{"compound": "Ge(100)-(2×1) with H-saturated dimers (1 H on each dimer Ge)", "system": "recoil ejection of GeH from the surface, recoil: 8.04 eV to whole GeH, direction: outward normal, Ge-Ge bonds to surface: 3, depth of group's Ge below highest atom: 1.45 Å, cell: 1.28 nm², temperature: 0 K, one trajectory", "method": "r²SCAN molecular dynamics", "max. GeH restoring force [eV/Å]": 3.95, "height gain of the GeH at peak restoring force [Å]": 1.08, "GeH desorption angle, measured from the normal as it comes clear [degrees]": 36, "parallel kinetic energy E∥ of GeH on clearing the surface [eV]": 0.42, "kinetic part of the GeH rovibrational energy at escape [eV]": 0.14, "slab kinetic energy at the moment of GeH escape [eV]": 0.40}